| Crystal | Symmetry | Case | Method | Calculated electronic band gap [eV] |
|---|---|---|---|---|
| monoclinic NbTi₃O₈ | C2/m, no. 12 | (100) plane strained biaxially by -2.4% | BLYP | 0.00 |
| trigonal In₃GaTe₄ | P3m1, no. 156 | - | PBE0@PBE | 1.25 |
| SnPtSe₄ | - | nanosheet, both in-plane lattice constants changed by -2% | PBE | 0.72 |
| rhombohedral LaLuAl₂O₆ | R32, no. 155 | (0001) plane strained biaxially by +1.2% | HSE06@PBE | 7.12 |